When Mg₄SnSiO₈ (space group P3m1) is calculated with MACE-MPA-0+D3(BJ) (machine-learned potential), the V/N is 11.4 Å³/atom.
When In₄GaP₃As₂ (space group Imm2) (under biaxial strain of -1% in the (001) plane) is calculated with HSE, the V/N is 25.3 Å³/atom.
When C52H32N6 (space group P-1) (at 1 GPa) is calculated with HSE06+D3(BJ) (remark: doubtful: the cell isn't fully relaxed), the softest optical mode frequency at q = 0 (negative if unstable) is 41.00 cm^-1.
We ran SCAN+rVV10 on La₂Li₃AlGe₄ (space group P-4m2) (remark: doubtful: it includes the strain energy of another functional's geometry) and found that its heat of formation is -0.70 eV/atom.
When MnFeCoNi (space group Pmmm) (at 3 GPa) is calculated with LAK, the near-Fermi-level density of states (DOS, window half-width ≈ 0.4 eV) is 0.658 states/eV per atom, the spin polarisation in the vicinity of the Fermi level is -19.14 % and the largest atomic spin magnetic moment is 3.390 Bohr magnetons.
When KVHFI2 (space group Pmmm) is calculated with HSE, the largest atomic spin magnetic moment is 1.888 Bohr magnetons.
When Zr6In2N (space group P4/mmm) is calculated with r²SCAN, the V/N is 20.2 Å³/atom.
When TiIrCoCu (space group F-43m) is calculated with r²SCAN, the V/N is 13.2 Å³/atom.
We ran HSE on Ag₂HfS₂Se (space group C2/m) (uniaxial [010] strain of -2%) and found that its V/N is 23.0 Å³/atom.
We ran HSE on Ag₃AuHg₂O₈ (space group P-1) and found that its unit-cell parameter a is 5.985 Å, its unit cell dimension b is 5.999 Å, its unit cell dimension c is 6.558 Å, its crystallographic density D_x is 9.628 g cm⁻³, its average nearest-neighbor distance ⟨d_NN⟩ is 2.049 Å and its min. Hg–1NN distance is 2.453 Å.
When InGa₆As₆Sb (space group R3m) (at 6 GPa) is calculated with r²SCAN, the volumetric change is -7.402 %.
We ran GGA-PBEsol on CdCO₃ (space group R-3c) (using the ZnCO₃ cell parameters) and found that its average nearest-neighbor distance ⟨d_NN⟩ is 1.437 Å and its mean distance d_avg of the 6 nearest atoms from the Cd site is 2.118 Å.
We ran HSE on SrCaMg₄O₆ (space group C2/m) and found that its calculated band gap is 4.98 eV.
When Co₃CuNi₄ (space group P4/mmm) is calculated with mBEEF, the near-Fermi-level density of states (DOS, window half-width ≈ 0.2 eV) is 0.722 states/eV per atom, the spin polarisation in the vicinity of the Fermi level is -57.82 % and the largest atomic spin magnetic moment is 1.904 Bohr magnetons.
We ran DD-RSH-CAM on BaSCl (space group C2/m) and found that its calculated E_g (direct) is 4.399 eV.
When MgV₂ZrO₆ (space group R3) (ferromagnetic order) is calculated with TASK, the largest atomic spin magnetic moment is 2.029 Bohr magnetons.